| compound | system | functional | remark | lower limit on log10 of the uptake rate on H-terminated Si normalized to that on SiO₂ at 150 °C | lower limit on log10 of the uptake rate on H-terminated Si normalized to that on SiO₂ at 250 °C | upper bound on log10 of the ratio of the uptake rate on H-terminated Si to that on SiO₂ at 150 °C | upper bound on log10 of the ratio of the uptake rate on H-terminated Si to that on SiO₂ at 250 °C |
|---|---|---|---|---|---|---|---|
| (2×1)-reconstructed Si(100) with each dimer atom capped by a single H compared with amorphous SiO₂ bearing 4.1 OH/nm² | initial uptake of HfCl4 after the inhibitor (dimethylamino)trimethylsilane (100 Pa; a full layer wherever it stays), under 10 Pa of precursor | transition-state theory on ωB97M-V//r2SCAN+rVV10 (no better than guessing on published processes) | r2SCAN+rVV10 missed its lab check on sticking probabilities; first steps on ideal surfaces, not a film's selectivity; one patch of a glass that a learned potential made; the limits are for a further step that takes 1 s or no time; the slab has a lower form; this approach missed its lab check on selectivity; uptake on SiO2 may be too high | -9.1 | -7.3 | -2.2 | -1.7 |